{"compound": "half-Heusler YNiSb", "method": "DFT (PBEsol)", "bulk modulus B [GPa]": 101}
{"compound": "In2PAs", "space_group": "R-3m", "method": "DFT (PBEsol)", "mean atomic volume [Å³ per atom]": 21.5}
{"compound": "BaCu2Se2", "space_group": "I4/mmm, No. 139", "system": "under biaxial strain of -1.5% in the (001) plane", "method": "DFT (PBE)", "remark": "doubtful", "hole conductivity effective mass (directional harmonic mean) [m₀]": 0.251}
{"compound": "Mg3NF3", "space_group": "Pm-3m, No. 221", "system": "under biaxial strain of -1.2% in the (111) plane", "method": "PET-OMAD-S (machine-learned potential)", "remark": "without LO-TO splitting", "ω_max(Γ) [cm^-1]": 620}